{"compound": "rutile HfO₂", "space_group": "No. 136", "system": "under biaxial strain of +1.2% in the (001) plane", "method": "PBE", "lowest ω_opt(Γ) (< 0 if imaginary) [cm⁻¹]": 94.33, "mean clamped-ion dielectric constant": 4.631, "experiment": "unstrained HfO2 (phase not stated): electronic permittivity 4 (from refractive index squared)"}
{"compound": "NaLaTi2O6", "space_group": "I-42m", "system": "+2.4% biaxial strain in the (001) plane", "method": "PBEsol", "lowest ω_opt(Γ) (< 0 if imaginary) [cm⁻¹]": -167.6, "mean clamped-ion dielectric constant": 6.644, "polarization-averaged long-wavelength refractive index": 2.578}
{"compound": "tetragonal ZrSi₅N₈", "space_group": "No. 82", "method": "PET-OMat-S (machine-learned potential)", "lowest ω_opt(Γ) (< 0 if imaginary) [cm⁻¹]": 97.23}
{"compound": "rutile TiO2", "space_group": "P42/mnm", "system": "+0.75% biaxial strain in the (001) plane", "method": "PBE", "lowest ω_opt(Γ) (< 0 if imaginary) [cm⁻¹]": -118.0}
{"compound": "In2GaAlO4", "space_group": "P-3m1", "method": "LDA", "lowest ω_opt(Γ) (< 0 if imaginary) [cm⁻¹]": 44.57}
{"compound": "hcp Co", "space_group": "No. 194", "system": "pressure: 15 GPa", "method": "PBEsol", "lowest ω_opt(Γ) (< 0 if imaginary) [cm⁻¹]": 179.8}
{"compound": "wurtzite InAs", "space_group": "No. 186", "method": "CHGNet 0.3.0 (machine-learned potential)", "lowest ω_opt(Γ) (< 0 if imaginary) [cm⁻¹]": 22.88}
{"compound": "rhombohedral magnesium zinc oxide Mg₃Zn₄O₇", "space_group": "No. 160", "method": "SevenNet-l3i5 (machine-learned potential)", "lowest ω_opt(Γ) (< 0 if imaginary) [cm⁻¹]": 47.10}
{"compound": "Cu3Co5", "space_group": "Pmm2", "method": "EAM (force field)", "lowest ω_opt(Γ) (< 0 if imaginary) [cm⁻¹]": 84.89}
{"compound": "hexagonal GeO₂", "space_group": "No. 181", "system": "lattice parameters set to TiO₂ values", "method": "rigid-ion Morse (force field)", "lowest ω_opt(Γ) (< 0 if imaginary) [cm⁻¹]": 126.7}
{"compound": "orthorhombic titanium zirconium sulfide TiZr₂S₆", "space_group": "No. 71", "method": "MACE-MPA-0 (machine-learned potential)", "remark": "doubtful: it relaxed to a cell whose proportions differ from the given one's by over 8%", "lowest ω_opt(Γ) (< 0 if imaginary) [cm⁻¹]": 65.30}
{"compound": "orthorhombic lithium lead titanium selenide Li₂PbTiSe₄", "space_group": "No. 25", "method": "PET-OMat-S (machine-learned potential)", "lowest ω_opt(Γ) (< 0 if imaginary) [cm⁻¹]": -170.4}
{"compound": "AlN", "space_group": "Fm-3m", "system": "+1% uniaxial strain along [111]", "method": "PBE+D3", "lowest ω_opt(Γ) (< 0 if imaginary) [cm⁻¹]": 450.8}
{"compound": "cubic ordered Hf₀.₂₅Zr₀.₇₅N", "space_group": "No. 221", "method": "PBEsol", "lowest ω_opt(Γ) (< 0 if imaginary) [cm⁻¹]": 167.0}
{"compound": "orthorhombic niobium tungsten oxide NbWO₅", "space_group": "No. 38", "method": "CHGNet 0.3.0 (machine-learned potential)", "lowest ω_opt(Γ) (< 0 if imaginary) [cm⁻¹]": -88.63}
{"compound": "CuAu-ordered Ga₀.₅Al₀.₅N", "system": "under biaxial strain of +1% in the (001) plane", "method": "vdW-DF", "lowest ω_opt(Γ) (< 0 if imaginary) [cm⁻¹]": 250.8}
{"compound": "rhombohedral In₃Al₂NP₄", "space_group": "No. 160", "method": "GFN1-xTB (tight binding)", "lowest ω_opt(Γ) (< 0 if imaginary) [cm⁻¹]": 35.05}
{"compound": "orthorhombic ordered In₀.₂Ga₀.₈Sb", "space_group": "No. 44", "method": "SevenNet-l3i5 (machine-learned potential)", "lowest ω_opt(Γ) (< 0 if imaginary) [cm⁻¹]": 36.43}
{"compound": "cubic lithium cadmium chloride Li₆CdCl₈", "space_group": "No. 225", "method": "LDA", "lowest ω_opt(Γ) (< 0 if imaginary) [cm⁻¹]": 78.93}
{"compound": "InAl2Sb3", "space_group": "P3m1", "system": "+1% uniaxial strain along [0001]", "method": "SevenNet-l3i5 (machine-learned potential)", "lowest ω_opt(Γ) (< 0 if imaginary) [cm⁻¹]": 32.33}
{"compound": "cubic K₃Bi", "system": "[110] axis strained by +2%, remaining dimensions unchanged", "method": "r2SCAN", "lowest ω_opt(Γ) (< 0 if imaginary) [cm⁻¹]": 49.21}
{"compound": "monoclinic hafnium tungsten titanium silicide HfWTi₂Si₄", "space_group": "No. 6", "method": "SevenNet-l3i5 (machine-learned potential)", "lowest ω_opt(Γ) (< 0 if imaginary) [cm⁻¹]": 105.0}
{"compound": "orthorhombic aluminum tantalum oxide AlTaO₄", "space_group": "No. 65", "method": "PBE", "lowest ω_opt(Γ) (< 0 if imaginary) [cm⁻¹]": 94.24}
{"compound": "tetragonal Zr-Ta-Fe compound ZrTa₂Fe", "space_group": "No. 123", "method": "SevenNet-l3i5 (machine-learned potential)", "lowest ω_opt(Γ) (< 0 if imaginary) [cm⁻¹]": 54.78}